[PBEsol+DMFT] Fe2AgS3, (001) film, about 11 Å thick, with Te for the outermost S: maximum long-time d-shell magnetic moment in the paramagnetic phase = 2.252 μ_B, largest unscreened (instantaneous) d-shell local moment = 2.584 μ_B
[HSE] Sr2Sb2Te, thin film exposing the (101) face, thickness ≈ 12 Å, indices referred to the ordered cell (remark: doubtful): theoretical lowest direct band-gap energy E_dir = 0.406 eV
[GGA-PBEsol] Co2Pd3Ni(11-20) [P3m1], 7.9 Å thick film: net spin moment = 0.9 μB per atom
[WC] CoNiInSb(100) [P2_1], 19.4 Å thick film: density of states within about 0.2 eV of the Fermi energy = 0.691 states/eV per atom
[HSE] BaCd [Pm-3m], (110) surface, 11.7 Å film: work function φ = 2.5 eV
[GGA-PBEsol] TiNb5 [Cmmm]: theoretical E_g = 0.0 eV
[GGA-PBEsol] Mn3Fe(100) [I4/mmm], 7.0 Å thick film (remark: doubtful): density of states within about 0.2 eV of the Fermi energy = 1.073 states/eV per atom, spin polarisation of the electronic states near the Fermi level = 12.88 %, highest spin moment of any atom = 3.440 μ_B
[PET-OMAD-S (machine-learned potential)] Y3RhAl3Ge2 [P-62m]: atomic volume = 19 A^3/atom